[DFT (r2SCAN)] Mg11Ni4In9 (Cmmm, No. 65): states at the Fermi level per eV per atom of its element (Ni 3d) = 0.48, states at the Fermi level per eV per atom of its element (In 5s) = 0.094, states at the Fermi level per eV per atom of its element (In 5p) = 0.51
[DFT (r2SCAN)] Ni6IrPd (P4/mmm, No. 123): states at the Fermi level per eV per atom of its element (Ni 3d) = 1.15, states at the Fermi level per eV per atom of its element (Ir 5d) = 0.83, states at the Fermi level per eV per atom of its element (Pd 4d) = 0.55
[DFT (r2SCAN)] Sc2Pd4Sn3 (P-3m1, No. 164): states at the Fermi level per eV per atom of its element (Sc 3d) = 0.72, states at the Fermi level per eV per atom of its element (Pd 4d) = 0.21, states at the Fermi level per eV per atom of its element (Sn 5s) = 0.055, states at the Fermi level per eV per atom of its element (Sn 5p) = 0.36
[DFT (r2SCAN)] Y4Ga3Sn (Pmm2, No. 25): states at the Fermi level per eV per atom of its element (Y 4d) = 0.81, states at the Fermi level per eV per atom of its element (Ga 4s) = 0.008, states at the Fermi level per eV per atom of its element (Ga 4p) = 0.26, states at the Fermi level per eV per atom of its element (Sn 5s) = 0.008, states at the Fermi level per eV per atom of its element (Sn 5p) = 0.16
[DFT (r2SCAN)] Ru2MnGa (P4/mmm): states at the Fermi level per eV per atom of its element (Ru 4d) = 0.90, states at the Fermi level per eV per atom of its element (Mn 3d) = 0.33, states at the Fermi level per eV per atom of its element (Ga 4s) = 0.020, states at the Fermi level per eV per atom of its element (Ga 4p) = 0.14
[DFT (r2SCAN)] SrCuAl2 (Cmcm, No. 63): states at the Fermi level per eV per atom of its element (Sr 4d) = 0.52, states at the Fermi level per eV per atom of its element (Cu 3d) = 0.078, states at the Fermi level per eV per atom of its element (Al 3p) = 0.39
[DFT (r2SCAN)] Er4Ni13C4 (Cmmm, No. 65): states at the Fermi level per eV per atom of its element (Er 5d) = 0.25, states at the Fermi level per eV per atom of its element (Ni 3d) = 0.51, states at the Fermi level per eV per atom of its element (C 2p) = 0.23
[DFT (r2SCAN)] Fe2GaSi (Pm-3m, No. 221): states at the Fermi level per eV per atom of its element (Fe 3d) = 1.24, states at the Fermi level per eV per atom of its element (Ga 4s) = 0.003, states at the Fermi level per eV per atom of its element (Ga 4p) = 0.095, states at the Fermi level per eV per atom of its element (Si 3p) = 0.075
[DFT (r2SCAN)] gamma′-NbCo3: states at the Fermi level per eV per atom of its element (Nb 4d) = 0.13, states at the Fermi level per eV per atom of its element (Co 3d) = 0.78
[DFT (r2SCAN)] HfNiRhCu (Pmmm, No. 47): states at the Fermi level per eV per atom of its element (Hf 5d) = 0.21, states at the Fermi level per eV per atom of its element (Ni 3d) = 0.18, states at the Fermi level per eV per atom of its element (Rh 4d) = 0.048, states at the Fermi level per eV per atom of its element (Cu 3d) = 0.076
[DFT (r2SCAN)] Pd5Zn2As (Pbam, No. 55): states at the Fermi level per eV per atom of its element (Pd 4d) = 0.27, states at the Fermi level per eV per atom of its element (Zn 3d) = 0.003, states at the Fermi level per eV per atom of its element (As 4s) = 0.077, states at the Fermi level per eV per atom of its element (As 4p) = 0.43
[DFT (r2SCAN)] La2CuAl6Si4 (R-3m, No. 166): states at the Fermi level per eV per atom of its element (La 5d) = 0.60, states at the Fermi level per eV per atom of its element (La 4f) = 0.069, states at the Fermi level per eV per atom of its element (Cu 3d) = 0.024, states at the Fermi level per eV per atom of its element (Al 3p) = 0.11, states at the Fermi level per eV per atom of its element (Si 3p) = 0.13
[DFT (r2SCAN)] Y2IrCu (P2_1/m, No. 11): states at the Fermi level per eV per atom of its element (Y 4d) = 0.94, states at the Fermi level per eV per atom of its element (Ir 5d) = 0.33, states at the Fermi level per eV per atom of its element (Cu 3d) = 0.080
[DFT (r2SCAN)] FeNi6As (P4/mmm, No. 123): states at the Fermi level per eV per atom of its element (Fe 3d) = 0.18, states at the Fermi level per eV per atom of its element (Ni 3d) = 0.86, states at the Fermi level per eV per atom of its element (As 4s) = 0.030, states at the Fermi level per eV per atom of its element (As 4p) = 0.38
[r2SCAN+rVV10] K2Sc2Sb2O (I4/mmm, No. 139): states at the Fermi level per eV per atom of its element (Sc 3d) = 0.025, states at the Fermi level per eV per atom of its element (Sb 5s) = 0.00, states at the Fermi level per eV per atom of its element (Sb 5p) = 0.028, states at the Fermi level per eV per atom of its element (O 2p) = 0.003
[DFT (r2SCAN)] Rh2Ir3S8 (C2/m, No. 12): states at the Fermi level per eV per atom of its element (Rh 4d) = 0.53, states at the Fermi level per eV per atom of its element (Ir 5d) = 0.50, states at the Fermi level per eV per atom of its element (S 3p) = 0.40
[DFT (r2SCAN)] MnFe5Co6 (Immm): states at the Fermi level per eV per atom of its element (Mn 3d) = 0.18, states at the Fermi level per eV per atom of its element (Fe 3d) = 0.12, states at the Fermi level per eV per atom of its element (Co 3d) = 0.079
[DFT (r2SCAN)] BaY3Ru (Pmma, No. 51): states at the Fermi level per eV per atom of its element (Ba 5d) = 0.85, states at the Fermi level per eV per atom of its element (Y 4d) = 0.69, states at the Fermi level per eV per atom of its element (Ru 4d) = 0.22
[DFT (r2SCAN)] AuBi (Cmcm, No. 63): states at the Fermi level per eV per atom of its element (Au 5d) = 0.092, states at the Fermi level per eV per atom of its element (Bi 6s) = 0.023, states at the Fermi level per eV per atom of its element (Bi 6p) = 0.58
[DFT (r2SCAN)] CeZn2 (Imma, No. 74): states at the Fermi level per eV per atom of its element (Ce 5d) = 1.32, states at the Fermi level per eV per atom of its element (Ce 4f) = 0.99, states at the Fermi level per eV per atom of its element (Zn 3d) = 0.013
[DFT (r2SCAN)] Hf2TiAl (Pmma, No. 51): states at the Fermi level per eV per atom of its element (Hf 5d) = 0.53, states at the Fermi level per eV per atom of its element (Ti 3d) = 0.78, states at the Fermi level per eV per atom of its element (Al 3p) = 0.15
[r2SCAN+rVV10] Sr2Pd3Sb2 (P2_1/c, No. 14): states at the Fermi level per eV per atom of its element (Sr 4d) = 0.090, states at the Fermi level per eV per atom of its element (Pd 4d) = 0.13, states at the Fermi level per eV per atom of its element (Sb 5s) = 0.011, states at the Fermi level per eV per atom of its element (Sb 5p) = 0.21
[r2SCAN+rVV10] BaScAs (P4/nmm, No. 129): states at the Fermi level per eV per atom of its element (Ba 5d) = 0.71, states at the Fermi level per eV per atom of its element (Sc 3d) = 1.01, states at the Fermi level per eV per atom of its element (As 4s) = 0.016, states at the Fermi level per eV per atom of its element (As 4p) = 0.12
[DFT (r2SCAN)] LaNi4Al8 (I4/mmm, No. 139): states at the Fermi level per eV per atom of its element (La 5d) = 0.55, states at the Fermi level per eV per atom of its element (La 4f) = 0.076, states at the Fermi level per eV per atom of its element (Ni 3d) = 0.50, states at the Fermi level per eV per atom of its element (Al 3p) = 0.20